Calculated properties

formula	symmetry	system	method	remark	result	lab value
rhombohedral Sb	-	(0001) face, 11.0 Å film	PBEsol	doubtful: the k-mesh, or the interpolation on it, may be too coarse	E_vac − EF 4.4 eV	Sb (R-3m): work function 4.55 eV (polycrystal, preferred literature value)
tetragonal Fe1 Mn1	P4/mmm	(110) face, 5.1 Å film	PBEsol	doubtful	surface energy σ 4.0 J/m^2	-
tetragonal Nb1 Ru2 Ti1	P4/mmm	Mn atom occupying a Ru lattice site, 1 in 16	PBEsol	-	length of lattice vector a 4.366 Å; unit-cell parameter c 3.092 Å; average distance from the dopant site to its 8 nearest neighbors 2.616 Å; volumetric strain based on volume per atom -0.640 %	-
tetragonal C1 Si1	I4/mmm	B atom occupying a C lattice site, under +2% of biaxial strain in the (001) plane, 1 in 16	PBEsol	-	length of lattice vector a 2.912 Å; unit-cell parameter c 4.023 Å; average distance from the dopant site to its 6 nearest neighbors 2.072 Å; volumetric strain based on volume per atom 0.880 %	-